First-principles data

## AuCuSn2 (space group P-3m1), (11-20) surface, 6.3 Å film
GGA-PBE results
density of states within about 0.2 eV of the Fermi energy: 0.629 states/eV per atom

## MoAg (010) (space group P21/m), 10.2-Å-thick slab
r2SCAN+SOC results
density of states within about 0.2 eV of the Fermi energy: 0.604 states/eV per atom

## Al, (110) film, ~7 Å thick, outermost Al replaced by Fe
GGA-PBEsol results
density of states within about 0.2 eV of the Fermi energy: 0.953 states/eV per atom
spin polarization ratio near the Fermi energy: -43.85 %
maximum site-projected spin moment: 1.221 μB

## epsilon-TaN (10-10) (space group P-62m), 15.0-Å-thick slab
GGA-PBEsol results
density of states within about 0.2 eV of the Fermi energy: 0.363 states/eV per atom

## HfSeTe (space group P3m1), sheet, 2-layer slab
vdW-DF2 results
density of states within about 0.2 eV of the Fermi energy: 0.183 states/eV per atom

## PtPdZn2 (space group Pmmm)
GGA-PBEsol results
density of states within about 0.2 eV of the Fermi energy: 0.197 states/eV per atom
average v_F: 10.49 10⁵ m/s
polycrystalline shear modulus in the Voigt-Reuss-Hill approximation: 69.23 GPa
E_VRH: 185.2 GPa

## NiFe, (001) film, thickness ≈ 8 Å, indexed as {311} in the underlying cubic cell, Mn substituted for the outermost Fe
r2SCAN meta-GGA results
density of states within about 0.2 eV of the Fermi energy: 0.619 states/eV per atom
spin polarization ratio near the Fermi energy: -51.99 %
maximum site-projected spin moment: 3.914 μB

## YCl (space group R-3m)
LDA (VWN)+SOC results
density of states within about 0.2 eV of the Fermi energy: 1.752 states/eV per atom
average v_F: 0.834 10⁵ m/s

## NiAl2 (space group Immm)
GGA-PBE results
density of states within about 0.2 eV of the Fermi energy: 0.267 states/eV per atom
average v_F: 7.791 10⁵ m/s

## FeSb2, (010) film, ~10 Å thick, outermost Sb replaced by Sn
revPBE results
density of states within about 0.2 eV of the Fermi energy: 0.851 states/eV per atom
spin polarization ratio near the Fermi energy: -37.09 %
maximum site-projected spin moment: 2.218 μB

## Ru, (0001) film, ~9 Å thick, outermost Ru replaced by Rh
GGA-PBEsol results
density of states within about 0.2 eV of the Fermi energy: 1.203 states/eV per atom

## FeB-type TiSi (001) (space group Pnma), 7.4-Å-thick slab
GGA-PBEsol results
density of states within about 0.2 eV of the Fermi energy: 1.045 states/eV per atom

## MnP-type NiSi (001), 5.6-Å-thick slab
r2SCAN meta-GGA results
density of states within about 0.2 eV of the Fermi energy: 0.624 states/eV per atom

## Ru2NiAl3 (010) (space group Cmmm), 6.2-Å-thick slab
GGA-PBE results
density of states within about 0.2 eV of the Fermi energy: 0.558 states/eV per atom

## LaNi2Si2 (100) (space group I4/mmm), 4.1-Å-thick slab
GGA-PBE results
remark: doubtful
density of states within about 0.2 eV of the Fermi energy: 0.830 states/eV per atom

## MnFePtCo (space group P4mm), (110) surface, 4.1 Å film
r2SCAN meta-GGA results
density of states within about 0.2 eV of the Fermi energy: 0.518 states/eV per atom
spin polarization ratio near the Fermi energy: -25.37 %
maximum site-projected spin moment: 4.026 μB

## hcp Fe (10-11) (space group P63/mmc), 5.6-Å-thick slab
GGA-PBE results
remark: doubtful
density of states within about 0.2 eV of the Fermi energy: 2.062 states/eV per atom

## RuB2, (100) film, ~7 Å thick
DFT-LDA results
density of states within about 0.2 eV of the Fermi energy: 0.296 states/eV per atom

## L11 CoPt (space group R-3m), (10-10) surface, 3.9 Å film
GGA-PBE results
density of states within about 0.2 eV of the Fermi energy: 1.399 states/eV per atom
spin polarization ratio near the Fermi energy: -70.94 %
maximum site-projected spin moment: 2.057 μB

## ordered Mo0.75W0.25Si2 (010) (space group Immm), 3.9-Å-thick slab
WC results
density of states within about 0.2 eV of the Fermi energy: 1.123 states/eV per atom

## TiPdSi2 (100) (space group Pmn21), 7.8-Å-thick slab
GGA-PBEsol results
density of states within about 0.2 eV of the Fermi energy: 0.546 states/eV per atom

## Ti2CN (space group R-3m), (10-10) surface, 3.5 Å film
GGA-PBE results
density of states within about 0.2 eV of the Fermi energy: 0.367 states/eV per atom

## hexagonal FeSe (space group P63/mmc), (10-10) surface, 9.9 Å film
GGA-PBE results
density of states within about 0.2 eV of the Fermi energy: 1.101 states/eV per atom
spin polarization ratio near the Fermi energy: -31.82 %
maximum site-projected spin moment: 2.644 μB

## CoZnTe2 (space group R3m)
GGA-PBE results
density of states within about 0.2 eV of the Fermi energy: 0.608 states/eV per atom
average v_F: 3.641 10⁵ m/s
spin polarization ratio near the Fermi energy: -6.01 %
maximum site-projected spin moment: 1.370 μB